Simulation summary

compound, space group, case, method, remark, transition-state energy E_TS for dissociative adsorption of N2 with the RPBE functional [eV]
(001)-oriented monoclinic Mn24Ni5 surface, "C2, No. 5", -, RPBE, "on (001), next to Mn, at a higher saddle than the lowest, with the bond at 1.17 Å", 0.314
TaNiGe, Pnma, (210) surface, RPBE, "on (210), next to Ni and Ta, at a higher saddle than the lowest, with the bond at 1.88 Å", 1.65
(10-10)-oriented trigonal HfMn3 surface, "P3m1, No. 156", -, RPBE, "on the Hf2Mn side of (10−10), next to Hf and Mn, at a higher saddle than the lowest, with the bond at 1.23 Å", -0.249
Tb3PSe2, Immm, (010) surface, RPBE, "on (010), next to P and Tb, at a higher saddle than the lowest, with the bond at 1.61 Å", 2.874
(001)-oriented tetragonal La5CS4 surface, "I4/m, No. 87", -, RPBE, "on (001), next to La, at a higher saddle than the lowest, with the bond at 1.20 Å", 0.257
(111)-oriented orthorhombic Y2CuSi3 surface, "Fmmm, No. 69", -, RPBE, "on (111), next to Si and Y, at a higher saddle than the lowest, with the bond at 1.50 Å", 1.419
(122)-oriented orthorhombic Mo3Mn3B4 surface, "Amm2, No. 38", -, RPBE, "on the MoB side of (122), next to Mn and Mo, at a higher saddle than the lowest, with the bond at 1.27 Å", 0.69
(010)-oriented orthorhombic WMo surface, "Cmmm, No. 65", -, RPBE, "on (010), next to Mo and W, at a higher saddle than the lowest, with the bond at 1.19 Å", -0.11